Task: estimate the SCAN result for MnFe2Al (F-43m) (remark: not the ground state).
Answer: formation enthalpy -0.22 eV/atom

Task: estimate the r2SCAN result for MnVCo3Ni3 (Amm2) (remark: doubtful: it includes the strain energy of another functional's geometry).
Answer: formation enthalpy -0.09 eV/atom

Q: What does PET-OMat-S (machine-learned potential) give for Ru2CoNi2Al3 (R3m)?
A: The formation enthalpy is -0.45 eV/atom.

Task: estimate the r2SCAN result for SnCuO2 (P2_1/m).
Answer: formation enthalpy -0.97 eV/atom

Q: What does TM give for TlRuCrO6 (P-31m) (remark: doubtful: it includes the strain energy of another functional's geometry)?
A: The formation enthalpy is -1.19 eV/atom.

Q: What does MACE-MPA-0 (machine-learned potential) give for Cu4Zr2Te5S (Cm)?
A: The formation enthalpy is -0.59 eV/atom.

Q: What does MS2 give for VTiTaC3 (Imm2) (remark: doubtful: it includes the strain energy of another functional's geometry)?
A: The formation enthalpy is -0.66 eV/atom.

Task: estimate the PET-OMat-S (machine-learned potential) result for Sn2Cd3S2Se3 (R3m).
Answer: formation enthalpy -0.46 eV/atom